According to HSE06, Al in an interstitial position (Al_{i}) in zincblende zinc telluride (remark: the guest may have taken a host atom's site; this charge state isn't settled) has an Al–Te nearest-neighbour bond length for charge +2 of 2.63 Å and an Al–Zn nearest-neighbour bond length for charge +1 of 2.49 Å.
According to HSE06, Al in an interstitial position (Al_{i}) in rhombohedral antimony tritelluride (space group R-3m, No. 166) (remark: this charge state isn't settled) has an Al–Te nearest-neighbour bond length for charge +3 of 2.56 Å and an Al–Te nearest-neighbour bond length for charge +1 of 2.63 Å.